Calculated properties

We ran r2SCAN+rVV10 with independent particles and HSE06's gap on Ta₂Hg₃O₂F₈ [P1] and found that its electronic permittivity by independent particles is 4.53, its spread of the onset of absorption between polarisations is 1.80 eV, its limiting solar efficiency of a film 500 nm thick is 17.0 % and its absorption coefficient at 589 nm is 0.00 per μm.
We ran r2SCAN+rVV10 on SrInI [P-3m1] and found that its spin polarisation of the current, negative for the minority spin is 0.0 %, its root-mean-square Fermi velocity is 4.58 10⁵ m/s, its lowest plasma frequency of any direction is 0.12 eV, its resistivity times mean free path is 93.6 10⁻¹⁶ Ω m², its resistivity times mean free path, along the best axis is 62.6 10⁻¹⁶ Ω m² and its highest plasma frequency of any direction is 2.00 eV.
We ran evGW0 on RbCaIrH₆ (rubidium calcium iridium hydride) [P6₃mc] and found that its calculated band gap is 6.1 eV.
We ran DFT (r2SCAN) on Hg₃Ge₃Si₅O₁₇ [P1] and found that its energy of formation is -2.2 eV/atom.
We ran PBEsol, from the optical spectrum on LiCu₂Si₂ (lithium copper silicide) [I4/mmm] (wavelength: 800, thickness: 10) and found that its plasma energy of the free electrons is 6.17 eV.
We ran DFT (r2SCAN) on TaNbC₂ (tantalum niobium carbide) [P6₃/mmc] and found that its volume is 11 Å³/atom.
When TbNi2As2 [P4/nmm] is calculated with a learned potential, at 300 K with vibrations, on a structure that the potential relaxed and DFT didn't, the volume at 300 K with vibrations by a learned potential is 15.97 Å³ per atom.
When TiNF [I4₁md] is calculated with r2SCAN+rVV10, the volume is 12 Å³/atom.
We ran DFT (r2SCAN) on AcGaO (actinium gallium oxide) [P2₁/m] and found that its energy of formation is -2.2 eV/atom.
We ran rev-vdW-DF2 on Se₅S [C2/c] and found that its calculated band gap is 0.0 eV.
We ran r2SCAN+rVV10 on Au₂CsPS₄ [C2] and found that its net moment is 0.0 μB/atom.
We ran DFT (PBEsol) on LaIn₂Sn intermetallic [P4/mmm] and found that its phonon-limited resistivity at 300 K along the best direction is 13.21 μΩ cm, its ratio of the highest to the lowest resistivity by direction is 1.09, its phonon-limited resistivity at 77 K by Ziman's formula is 2.94 μΩ cm, its rise of the phonon-limited resistivity with temperature at 300 K is 0.343 % per K, its Drude lifetime of the electrons at 300 K is 9.0 fs and its plasma energy in PBEsol is 6.22 eV.
When thortveitite-type In₂Si₂O₇ is calculated with a calculation of effective masses (r2SCAN on HSE06's structure, without spin-orbit coupling), the mean hole mass is 5.76 mₑ, the density-of-states mass of the electrons is 0.38 mₑ, the electron mass in the lightest direction is 0.37 mₑ, the electron mass in the heaviest direction is 0.43 mₑ, the electrons' distance to the next band at their edge is 3.56 eV and the density-of-states mass of the holes is 15.15 mₑ.
When CsNbCl₆ (cesium niobium chloride) [R-3] is calculated with r2SCAN+rVV10, the energy of formation is -1.9 eV/atom.
When K₂BeO₂ (potassium beryllium oxide) [P2₁/c] is calculated with hybrid DFT (HSE06), the calculated least direct gap is 4.92 eV.
We ran r2SCAN, of the electrons alone, at long wavelengths on RbLi2Re3O12 [R-3] and found that its refractive index is 1.589 and its birefringence is 0.025.